## NH2/H-terminated AlN(10-10) (one NH2 on each surface Al, one H on each surface N), band of the Al-N stretch of NH2 bonded to Al (mixed with the motion of the slab's own bonds; the lower in wavenumber of 2 such; 2 modes per cell) at the reacting site before the step N-H* + Hf(NMe2)4 → N-Hf(NMe2)3* + HNMe2, lateral cell size 0.9 nm²
rev-vdW-DF2 results
intensity-weighted centroid of the harmonic frequencies: 693 cm⁻¹

## gas-phase ion-pair formation e⁻ + SnCl4(PMe3) → SnCl4⁻ + PMe3⁺ + e⁻
PBE0-D3(BJ)//ωB97X-D3(BJ) results
remark: not checked against measurements
thermochemical threshold at 0 K: 6.09 eV

## aqueous cleavage of the Si-O bond of SiF-O at a corner of the cage Si4O6, whose other corners bear H (a cluster model of SiO2) by F⁻, 3 added explicit waters, c(etchant) = 1 mol/L, along the associative path
PBE0-D3(BJ)/SMD//B3LYP-D4 results
remark: this method missed its lab check; rough, as its top isn't a saddle
maximum Gibbs energy rise from the reactants or any minimum to a later transition state at 25 °C: 40.2 kJ/mol
log10 of the Eyring rate constant per bond (s⁻¹) at 25 °C and 1 M etchant: 5.7

## Si site occupied by Ti in a stack of amorphous SiO2 between two TiN(001) contacts with an extra 1.7 O per nm², interface 1, 2.1 Å from the electrode's outermost plane, site bonded to 1 N and 3 O, 8.6×10¹³ /cm²
GGA-PBEsol results
remark: one site in one model
number of electrons the electrode gains from the defect, from Bader analysis: -0.51
atoms-in-molecules (AIM) net charge on the titanium atom: 2.00 e

## a-InGaZnO4 model prepared by cooling at 270 K/ps, In atom (bonded to 4 O and 1 H; to 6 O without the defect; 2.36 Å from the defect) at an O vacancy holding one H (charge +1; as H on metal; the missing O was bonded to 2 In, 1 Ga and 1 Zn; nearest metals Ga at 1.8 Å, Zn at 2.2 Å, In at 2.6 Å, In at 2.8 Å and Ga at 3.3 Å)
r²SCAN results
remark: not checked against measurements; a learned potential made the glass; without the cell's charged background, about 0.2 eV higher per unit of positive charge; with the core hole its sign may differ
initial-state ΔBE(In 1s) vs. the In mean in the defect-free film: 0.62 eV
In 1s BE shift (initial state only, same atom, defective minus pristine): 0.34 eV

## 5-layer stack of BN in Ab Bc Ca Ab Ba stacking, sites labeled bottom to top, uppercase for anions and lowercase for cations
r2SCAN+rVV10 results
remark: not checked against measurements
average electrostatic potential at the atoms of layer 2 relative to those of layer 1 (layers numbered from the bottom): 143.1 mV
number of electrons transferred per unit area from layer 1 to layer 2 above it: -3.27 ×10¹² cm⁻²
average electrostatic potential at the atoms of layer 3 relative to those of layer 2 (layers numbered from the bottom): 126.1 mV
number of electrons transferred per unit area from layer 2 to layer 3 above it: -3.21 ×10¹² cm⁻²
average electrostatic potential at the atoms of layer 4 relative to those of layer 3 (layers numbered from the bottom): 121.5 mV
number of electrons transferred per unit area from layer 3 to layer 4 above it: -3.22 ×10¹² cm⁻²

## Br–Hg pair (neutral atoms, isolated), most stable electronic state found, E = 0 for the dissociated atoms
scalar-relativistic Hartree-Fock results
remark: not checked against measurements
interatomic potential energy U(r) at r = 0.35 Å: 9589.2 eV
interatomic potential energy U(r) at r = 0.4 Å: 6622.0 eV
interatomic potential energy U(r) at r = 0.45 Å: 4675.2 eV
interatomic potential energy U(r) at r = 0.5 Å: 3326.4 eV
interatomic potential energy U(r) at r = 0.6 Å: 1775.0 eV
interatomic potential energy U(r) at r = 0.7 Å: 1029.4 eV

## tetragonal titanium trialuminide (Al3Ti) [I4/mmm, No. 139], substitutional Cl (Cl_Ti) in the off-centre configuration, D0_22 structure
RPBE + defect scattering theory results
remark: not checked against measurements
orientationally averaged specific residual resistivity (dilute limit): 42.7 μΩ cm per at.%

## Zr–In pair (neutral atoms, isolated), head-on impact, CM-frame energies, lowest electronic state obtained
scalar-relativistic LDA results
remark: not checked against measurements
apsis of the collision at 1 eV: 2.071 Å
apsis of the collision at 3 eV: 1.951 Å
apsis of the collision at 10 eV: 1.743 Å
apsis of the collision at 30 eV: 1.492 Å
apsis of the collision at 100 eV: 1.190 Å
apsis of the collision at 300 eV: 0.932 Å

## gas-phase reaction Al(Me-amd)(C2H5)2 → Al(Me-amd)(C2H5)(CH2) + CH3, Me-amd: N,N'-dimethylacetamidinate
CCSD(T)//PBE0-D3(BJ) results
remark: not checked against measurements
enthalpy of reaction at 298 K: 343.2 kJ/mol

## cubic Mo3Al [Pm-3n, No. 223], F at a vacancy trap on the Al sublattice
RPBE on rescaled r2SCAN geometries results
remark: not checked against measurements
log10 of the vacancy concentration per host atom required to trap 50% of the F at 100 °C: -35.6
log10 of the vacancy concentration per host atom required to trap 50% of the F at 400 °C: -20.1
log10 of the vacancy concentration per host atom required to trap 50% of the F at 800 °C: -12.9

## free-standing (110) slab of tetragonal (P42/nmc) Hf0.5Zr0.5O2 with 4 cation layers, indices in the a, b, c = 3.6, 3.6, 5.2 Å setting, Hf/Zr alternating plane by plane, after adsorption of 2 H2O per side per 26 Å² cell
one-shot HSE06 on r2SCAN+rVV10 orbitals and geometries results
remark: the same calculation in r2SCAN+rVV10 missed its lab check; the bare film was held to its symmetry
reaction energy per H2O taken up by the bare film (negative if exothermic): -1.760 eV